Computed values

crystal & case & method & remark & reaction barrier measured from the adsorbed initial state [eV] & barrier height relative to the separated reactants [eV] & reverse barrier from the adsorbed products [eV] & overall activation barrier including desorption (largest uphill energy difference from any state to a later one) [eV] \\
\hline
bare siloxane-reconstructed α-quartz SiO$_2$(0001) & etch step (*O)SiF3 + Cl2(g) → *OCl + SiClF3(g) (Cl2 breaking the last Si-O back bond; once the site has reacted with 3 HF), cell area 1.44 nm² & HSE06-D3(BJ)//r²SCAN+rVV10 & r2SCAN+rVV10 missed its lab check on barriers; a lower path may exist & 3.05 & 2.81 & 1.66 & 3.05 \\